Computed values

Calculations on Sn on Ga's site with added F (charge 0; 5.0 Å into the amorphous InGaZnO4 from the interface; nearest its centre are F at 1.0 Å, Sn at 1.0 Å and O at 2.0 Å) in a stack of amorphous InGaZnO4 capped with amorphous SiO2 (model no. 2) with PBEsol on HSE06 geometries (remark: atoms' shifts narrowly missed their lab check; one small model of the interface) yield an initial-state O 1s binding-energy shift caused by the defect (one atom 2.0 Å from the defect's centre, the lower in value of 2 sorts there) of 0.20 eV, an initial-state O 1s binding-energy shift caused by the defect (one atom 2.0 Å from the defect's centre, the higher in value of 2 sorts there) of 0.27 eV, an initial-state O 1s binding-energy shift caused by the defect (one atom 2.2 Å from the defect's centre) of 0.15 eV, an initial-state Ga 2p binding-energy shift caused by the defect (one atom 2.7 Å from the defect's centre) of 0.19 eV, an initial-state O 1s binding-energy shift caused by the defect (one atom 2.8 Å from the defect's centre) of 0.19 eV and an initial-state Ga 2p binding-energy shift caused by the defect (one atom 2.9 Å from the defect's centre) of -0.04 eV.